Within r²SCAN, Zn solute at the Σ9 (111)/(-1-15)[1-10] asymmetric tilt GB in fcc Cu (Cu substitutional site, 1.2 Å off the boundary plane, 1 solute/1.00 nm²) (remark: this method missed its lab check) is found to have an E_seg vs. substitutional solute in bulk Cu (E_seg < 0: segregation favored) of -0.06 eV.